We ran DFT-r2SCAN on Pb2Hf3C2 (R-3m, #166) and found that its density ρ is 12.15 g/cc, its E_coh per atom is 6.39 eV per atom and its electronic density of states at the Fermi level N(E_F) is 0.653 per eV per atom.
When Cs2RbTh6Ga14 (P6/mmm) is calculated with r²SCAN+rVV10, the ⟨γ⟩_Wulff is 0.35 J m-2, the dominant facet family's share of the equilibrium crystal shape (ECS) area is 78 %, the flatness of the Wulff construction is 6.81, the elongation of the equilibrium morphology is 1, the Wulff shape sphericity Ψ is 0.54 and the formation energy ΔE_f for a 5 nm crystallite is -0.456 eV per atom.
When Ga2Ca8As2Se7 (P-3m1, #164) is calculated with r²SCAN+rVV10, the average volume per atom is 24.9 Å³/atom.
When SiC3 (I-42d) is calculated with DFT-r2SCAN, the average volume per atom is 7.9 Å³/atom.
When Sc6Ge2CSe3 (C2/m) is calculated with DFT-r2SCAN, the net spin moment is 0.00 μB/atom.
We ran DFT-r2SCAN on TaPaK2O6 (Fm-3m, #225) and found that its electron self-trapping energy is 0.96 eV, its self-trapped electron level depth is 1.82 eV and its self-trapping energy E_ST of an electron polaron on a metal or metalloid atom is 0.96 eV.
We ran the study of a defect (r²SCAN+rVV10, against HSE06's band edges) on silicon-site aluminum (Al_Si) in orthorhombic SiS2 and found that its formation energy of the defect with the Fermi level at mid-gap, under growth conditions that favour it is 0.26 eV.
We ran DFT-r2SCAN on Pt2Ir5 (R-3m, #166) and found that its ΔH_f is 0.02 eV per atom.
We ran DFT-HSE06 on ZnNi2Ge (Fm-3m, #225) and found that its density ρ is 8.92 g/cc and its E_hull (compound itself excluded from the hull) is 25 meV atom⁻¹.
When Pt7MgLu6 (4-3-11) (R-3, #148) is calculated with DFT-r2SCAN, the workfunction is 3.42 eV.
We ran DFT-r2SCAN on Cu3Au-type Pt3Mg (111) and found that its non-dissociative H2O adsorption energy with the r2SCAN functional is -0.72 eV.
When NiLaGe (I41md, #109) is calculated with DFT-r2SCAN, the density ρ is 7.08 g/cc, the E_hull (compound itself excluded from the hull) is -28 meV atom⁻¹, the E_coh per atom is 4.92 eV per atom and the electronic density of states at the Fermi level N(E_F) is 0.75 per eV per atom.
When TiGeO4 (P2/c) is calculated with DFT-r2SCAN, the fully quasi-harmonic mean linear thermal expansivity at T = 300 K computed with r2SCAN is 6.3 ppm/K and the fraction of the positive contribution to thermal expansion canceled by modes with negative Grüneisen parameters at 300 K (r2SCAN) is 0.00 %.
Measurements on BeTe (zinc blende, F-43m) find a band gap of 2.8 eV (300 K, indirect, optical reflection). When BeTe (Pnnm, #58) is calculated with r²SCAN+rVV10, the calculated band gap E_g is 2.22 eV.
We ran DFT-r2SCAN on Mo6KS12 (P-1, #2) and found that its elastic shear modulus is 18 GPa and its Young's modulus is 45 GPa.
When Ni5Fe4P4 (I4/m, #87) is calculated with DFT-r2SCAN, the net spin moment is 0.00 μB/atom.
When TiO2 (phase not stated) is measured, the formation enthalpy is -944.7 kJ/mol (298 K). We ran revTPSS on ramsdellite TiO2 and found that its ΔH_f is -3.02 eV per atom.
We ran DFT-HSE06 on AgTmSe2 (P212121, #19) (remark: 4f levels left out) and found that its calculated band gap E_g is 2.05 eV.
When Mg4TeSe3 (I-42m, #121) is calculated with r²SCAN+rVV10, the average volume per atom is 27.7 Å³/atom.
When InAuPd2 (213) (I4/mmm, #139) is calculated with DFT-r2SCAN, the workfunction is 4.62 eV.
We ran r²SCAN+D4 on Sb2As2OSe2S3 (P21, #4) and found that its average volume per atom is 24.6 Å³/atom.
When KLaTeO5 (Pnma) is calculated with DFT-r2SCAN, the ΔH_f is -2.15 eV per atom.
We ran DFT-r2SCAN on Ge2MoN4 (P21/m, #11) and found that its net spin moment is 0.00 μB/atom.
We ran DFT-r2SCAN on SnZr2N (10-10) (P63/mmc, #194) (remark: on (10−10), with the saddle 0.24 eV below the gas) and found that its dissociative adsorption barrier of gas-phase H2O (r2SCAN) is 0.00 eV.
When CuPb3SiSe4Br3 (10-10) (P63, #173) (another termination) is calculated with DFT-r2SCAN, the surface energy γ is 0.22 J m-2.
We ran DFT-r2SCAN on HgCo2As2 (I4/mmm, #139) and found that its ΔH_f is 0.00 eV per atom.
When AlAg8 (I4/mmm, #139) is calculated with DFT-r2SCAN, the elastic shear modulus is 30 GPa and the Young's modulus is 83 GPa.
We ran DFT-r2SCAN on Cs3La8Ge7Se9 (Cm) and found that its density ρ is 5.16 g/cc, its E_hull (compound itself excluded from the hull) is 121 meV atom⁻¹, its E_coh per atom is 4.59 eV per atom and its electronic density of states at the Fermi level N(E_F) is 0.33 per eV per atom.
We ran DFT-r2SCAN on W3B2C2 (P63/mmc, #194) and found that its density ρ is 14.28 g/cc, its E_hull (compound itself excluded from the hull) is 112 meV atom⁻¹, its E_coh per atom is 7.51 eV per atom and its electronic density of states at the Fermi level N(E_F) is 0.28 per eV per atom.
When Ti2AsH (130) (Cmcm, #63) is calculated with DFT-r2SCAN, the surface energy γ is 1.16 J m-2.
When HfRu3 (Cmcm) is calculated with DFT-r2SCAN, the average volume per atom is 15.8 Å³/atom.
We ran DFT-r2SCAN on In2Pt2LaLi3 (R-3m, #166) and found that its B_0 is 58 GPa.